Calculated properties

When rutile-type TiO$_2$(101) with an Au(111) overlayer is calculated with r²SCAN+rVV10 with HSE06 band edges, the electron barrier is 0.717 eV. In the lab, Au on TiO2 (amorphous) shows a Schottky barrier for electrons of 0.75 eV (303 K, ideality factor 15.6, ALD film, nanostructured Au contacts, I-V).